First-principles data

HISS predicts that a carbon–carbon defect pair (C(i)–C(i)) in 4H-silicon carbide (P63mc, hexagonal) (μ_tot(q = +1) = 1 μB, μ_tot(q = 0) = 0 μB) has a mass-weighted structural difference ΔQ = (Σ mi ΔR_i²)^½ between charge states +1 and 0 of 0.78 amu^½ Å and a largest shift in atomic position between the relaxed +1 and 0 charge states of 0.08 Å.
HISS predicts that N on O's site in theta-Al2O3 (C2/m) (on the O site with 3 Al neighbours at a mean 1.79 Å, net spin 0 μB at charge +1 and 1 μB at charge 0) has a mass-weighted structural difference ΔQ = (Σ mi ΔR_i²)^½ between charge states +1 and 0 of 3.52 amu^½ Å and a largest shift in atomic position between the relaxed +1 and 0 charge states of 0.54 Å.
DFT (r2SCAN) predicts that an aluminum–carbon defect pair (Al(Si)–C(i)) in silicon (Si) (total magnetic moment 1 μB for q = 0 and 0 μB for q = -1, metastable configuration at q = -1) has a mass-weighted structural difference ΔQ = (Σ mi ΔR_i²)^½ between charge states 0 and -1 of 0.80 amu^½ Å and a largest shift in atomic position between the relaxed 0 and -1 charge states of 0.08 Å.
DD-r2SCAN predicts that Li on Zn's site next to N on O's site in InGaZnO4 (P2/m) (with its cations ordered, on the O site with 2 Ga + 2 Zn neighbours at a mean 2.03 Å, net spin 2 μB at charge +2 and 1 μB at charge +1, in a metastable form at charge +2) (remark: one charge is never the lowest (negative U)) has a mass-weighted structural difference ΔQ = (Σ mi ΔR_i²)^½ between charge states +2 and +1 of 4.64 amu^½ Å and a largest shift in atomic position between the relaxed +2 and +1 charge states of 0.39 Å.
DD-r2SCAN gives a silicon–vacancy defect pair (SiAl–VN) in aluminum nitride (AlN) (μ_tot(q = +1) = 1 μB, μ_tot(q = 0) = 0 μB) a mass-weighted structural difference ΔQ = (Σ mi ΔR_i²)^½ between charge states +1 and 0 of 1.42 amu^½ Å and a largest shift in atomic position between the relaxed +1 and 0 charge states of 0.12 Å.
HISS gives a vacancy–hydrogen defect pair (V(O)–H(i)) in monoclinic hafnium oxide (P21/c, monoclinic) (O site type: 4 × Hf at mean 2.20 Å, spin polarization 0 μB at q = -1 and 1 μB at q = -2) a mass-weighted structural difference ΔQ = (Σ mi ΔR_i²)^½ between charge states -1 and -2 of 2.27 amu^½ Å and a largest shift in atomic position between the relaxed -1 and -2 charge states of 0.11 Å.
hybrid DFT (HSE06) gives rhodium incorporated on the indium sublattice (RhIn) in cubic indium oxide (In site type: 6 × O at mean 2.18 Å, spin polarization 2 μB at q = +2 and 1 μB at q = +1) a mass-weighted structural difference ΔQ = (Σ mi ΔR_i²)^½ between charge states +2 and +1 of 1.97 amu^½ Å and a largest shift in atomic position between the relaxed +2 and +1 charge states of 0.16 Å.
HISS predicts that copper incorporated on the titanium sublattice (CuTi) in anatase titanium dioxide (I41/amd, tetragonal) (μ_tot(q = -1) = 2 μB, μ_tot(q = -2) = 1 μB) has a mass-weighted structural difference ΔQ = (Σ mi ΔR_i²)^½ between charge states -1 and -2 of 2.33 amu^½ Å and a largest shift in atomic position between the relaxed -1 and -2 charge states of 0.30 Å.